DFT results

hexagonal La2O3 (P-3m1), N on O's site next to N on O's site, charge +1, spin 1/2, on the O site with 6 La at a mean 2.73 Å and the O site with 4 La at a mean 2.39 Å, about Cs symmetry, nucleus: La with 6 O at 2.35 to 2.78 Å and 1 N at 2.65 Å, 2.65 Å from the atom with the most spin by DFT-HSE06 (remark: this charge is never the stable one; the isotropic part lacks core polarization) => ¹³⁹La Fermi contact hyperfine coupling 59.9 MHz, ¹³⁹La dipolar hyperfine term A_dip (A∥ = A_iso + 2A_dip) 13.5 MHz
HfZrO4 (Pc), La on Zr's site next to La on Zr's site, polar orthorhombic phase, Hf and Zr in alternate (001) planes, charge -1, spin 1/2, about C1 symmetry, nucleus: La with 8 O at 2.23 to 2.97 Å, part of the defect, 5.79 Å from the atom with the most spin by DD-PBE0 on HSE06 geometries (remark: this charge is never the stable one; the isotropic part lacks core polarization) => ¹³⁹La Fermi contact hyperfine coupling -0.44 MHz, ¹³⁹La dipolar hyperfine term A_dip (A∥ = A_iso + 2A_dip) 0.13 MHz
monoclinic HfO₂, W–La defect pair (W(Hf)–La(Hf)), charge +2, spin 1/2, about C1 symmetry, nucleus: La with 7 O at 2.30 to 2.42 Å, part of the defect, 4.38 Å from the atom with the most spin by DFT-HSE06 (remark: the isotropic part lacks core polarization) => ¹³⁹La Fermi contact hyperfine coupling 113 MHz, ¹³⁹La dipolar hyperfine term A_dip (A∥ = A_iso + 2A_dip) 35.7 MHz